lanthanum platinum antimonide (LaPtSb) in F-43m; r2SCAN; largest longitudinal piezoelectric stress coefficient: 0.25 C/m²; largest longitudinal piezoelectric strain coefficient: 7.2 pC/N; largest longitudinal piezoelectric voltage coefficient: 38.0 mV m/N; largest piezoelectric shear coefficient: 12.5 pC/N; hydrostatic piezoelectric coefficient: 0.0 pC/N; largest coupling of a longitudinal thickness vibration: 0.3 %
aluminum rhenium oxide (AlRe₄O₁₂) in P2₁/c; r2SCAN; volume: 10.8 Å³/atom
scandium tin oxide (Sc₂Sn₂O₅) in P2₁/c; r2SCAN+rVV10; computed band gap: 0.63 eV
sodium gallium hydride (NaGaH₄) in I4₁/a; r2SCAN; mean energy to give off all its H2: 0.31 eV per molecule; mass that it can give off as H2: 4.17 %
barium zirconium tin oxide (BaZrSnO₅) in R-3m; r2SCAN; cohesive energy: 6.05 eV/atom
Sb2TeS2 in R3m; vdW-DF3-opt2; magnetic moment: 0.00 μB/atom
Ba₂Au(PO₄)₂ in C2/m; HSE06; computed least direct gap: 2.45 eV
cesium cadmium germanide (Cs₂CdGe₄) in Fddd, (001) slab; r2SCAN; ionization potential: 3.04 eV